Simulation summary

With GGA-PBEsol, we obtain for monoclinic HfGeSi4N8 (Pm, monoclinic) (remark: doubtful: the cell and its end members may not have kept one structure) an energy of mixing from GeSi2N4 and HfSi2N4 in the Pm structure of 17.61 meV/atom.